According to LAK on r²SCAN geometries, a Ga atom (bonded to 4 O; 3.83 Å from the defect) at an O vacancy holding one H (charge -1; as H on metal; the missing O was bonded to 2 Ga and 2 Zn; nearest metals Zn at 1.3 Å, Zn at 1.6 Å, Ga at 2.3 Å, In at 2.8 Å and Ga at 3.2 Å) in amorphous InGaZnO4 quenched at 3 K/ps (remark: such values missed their lab check; a learned potential made the glass; it may ionize in a larger cell; metals trap two of the electrons, and in HSE06 such forms are almost never as stable as charge +1; the sign means little, as η is near 1) has a ⁷¹Ga C_Q of 18.0 MHz.